formula, system, functional, remark, "overall kinetic barrier (largest E_later − E_earlier over all pairs of states, counting desorption) [eV]"
α-cristobalite SiO2(101) surface with 4.9 single silanol groups/nm², "reaction O-SiH(NMe2)(OH)* + H2O → O-SiH(OH)2* + HNMe2 (co-reactant's ligand exchange; following O-H* + SiH(NMe2)3 → O-SiH(NMe2)2* + HNMe2 and then O-SiH(NMe2)2* + H2O → O-SiH(NMe2)(OH)* + HNMe2; the grafted Si is bonded to one O of the surface), lateral cell size 1.63 nm²", r2SCAN+rVV10, "this method missed its lab check on barriers; a higher saddle may lie on the way; the path ends above the lowest product, and the step's own rise may be far lower", 0.92